GGA-PBE predicts that AlGaInN3 (P3m1, no. 156) has a bulk modulus of 156 GPa. rVV10 predicts that a neutral V(Mo) center (site 3 of 3) in ReMo3Te8 (Pmm2, no. 25) (24 atoms/cell) has a density of states within about 0.4 eV of the Fermi level of 0.569 states/eV per atom.